DFT results

1. the reaction Si2H6* → 2 SiH3* on Co/Si-terminated CoSi(100) precovered with 1.9 (Cp) per nm², 1.56 nm² cell: optB88-vdW//rev-vdW-DF2 (remark: not checked against measurements; it may split as it lands) reaction energy (each species adsorbed separately) -0.24 eV
2. wurtzite-phase Al0.86B0.14N (0001) layer between two grounded Ti-terminated TiN (111) contacts, single-domain film of 8 cation layers, zigzag-chain ordering of the minority cation, NaCl-type TiN coherently strained to the film: PBEsol on r²SCAN+rVV10 geometries (remark: the same calculation in HSE06 missed its lab check; an interface reacted) electron barrier (interface that the polarization points away from) 1.53 eV, electron barrier (interface that the polarization points toward) 1.93 eV, hole barrier (interface that the polarization points away from) 2.91 eV, hole barrier (interface that the polarization points toward) 2.51 eV